{"compound": "CaCu₃SiGe₃O₁₂", "space_group": "R3̄", "method": "PBEsol", "bulk modulus [GPa]": 227}
{"compound": "BaIr₂As₂", "space_group": "I4/mmm", "method": "MACE-MPA-0 (machine-learned potential)", "bulk modulus [GPa]": 82}
{"compound": "Sn3Ge3Se4Te2", "space_group": "Cm", "method": "PBEsol", "bulk modulus [GPa]": 41}
{"compound": "La₃Fe₂B₂N₃", "space_group": "I4/mmm", "method": "PET-OMat-S (machine-learned potential)", "bulk modulus [GPa]": 135}